We ran DFT (PBEsol) on a neutral interstitial hydrogen atom (H_i) in PdZn2F6 (space group No. 162) (27 atoms per supercell, pure elements as reference) (remark: doubtful: a missing or small moment may come from starting with too little spin, or none) and found that its defect formation energy is -0.45 eV.

When a neutral Ir-on-Ta antisite in TaMnIrRh (space group I-4m2) (32-atom cell, from the pure elements) is calculated with HSE06 hybrid DFT (remark: doubtful: it includes the strain energy of another functional's geometry), the defect formation energy is 0.49 eV.

We ran HSE06 hybrid DFT on a neutral interstitial oxygen atom (O_i) in La4RhPd (space group No. 124) (24 atoms per supercell, pure elements as reference) (remark: doubtful: it includes the strain energy of another functional's geometry) and found that its defect formation energy is -4.90 eV.

When a neutral missing oxygen atom (V_O) (site 3 of 5) in Zr2O (space group No. 149) (supercell of 36 atoms, under zirconium-rich conditions) is calculated with vdW-DF3-opt1 (remark: doubtful: it includes the strain energy of another functional's geometry), the defect formation energy is -0.65 eV.

We ran DFT (PBEsol) on a neutral interstitial carbon atom (C_i) in Hf12ZrAl3 (space group No. 123) (32 atoms per supercell, pure elements as reference) and found that its defect formation energy is -0.99 eV.

When a neutral missing oxygen atom (V_O) (site 4 of 4) in Hf3GeO8 (space group No. 10) (24 atoms per supercell, pure elements as reference) is calculated with HSE06 hybrid DFT, the defect formation energy is 7.02 eV.

When neutral titanium on the tellurium site (Ti_Te) in Na2TiTeO6 (space group No. 148) (40 atoms per supercell, pure elements as reference) is calculated with r2SCAN+rVV10, the defect formation energy is -2.93 eV.

We ran optB88-vdW on neutral vanadium on the titanium site (12-fold site) in TiVCSi (space group No. 25) (32 atoms per supercell, pure elements as reference) (remark: doubtful: it includes the strain energy of another functional's geometry) and found that its defect formation energy is 0.41 eV.

We ran PET-OMat-S (machine-learned potential) on a neutral Ta-on-Hf antisite (3-fold site) in Hf2Ta2C3 (space group R3m) (28-atom cell, from the pure elements) and found that its defect formation energy is 0.32 eV.

We ran DFT (PBEsol) on neutral yttrium on the zinc site (Y_Zn) in YRuZn4 (space group No. 216) (24 atoms per supercell, pure elements as reference) and found that its defect formation energy is 1.75 eV.

When a neutral missing sulfur atom (V_S) (next to 4 Cd) in Cd3Zn3S2Se4 (space group No. 156) (48 atoms per supercell, pure elements as reference) is calculated with PET-OMat-S+D3(BJ) (machine-learned potential), the defect formation energy is 2.63 eV.

We ran MACE-MPA-0 (machine-learned potential) on a neutral zinc self-interstitial (Zn_i) in MgZnO2 (space group No. 26) (32 atoms per supercell, pure elements as reference) and found that its defect formation energy is 3.73 eV.